DFT results

interstitial O in amorphous InGaZnO4 (cooled at 270 K/ps), at a site where it rests at charge 0 as a peroxide ion, with O bonded to Zn at 2.00 Å, In at 2.07 Å, Ga at 2.30 Å, and O bonded to Ga at 1.95 Å, In at 2.31 Å, In at 2.56 Å by HSE06 (relaxed in HSE06) (remark: a learned potential made the glass; not checked against measurements, and a related check on crystals missed; one site in one model) => transition level below conduction band (0/-1) 0.77 eV, transition level above valence band (0/-1) 1.89 eV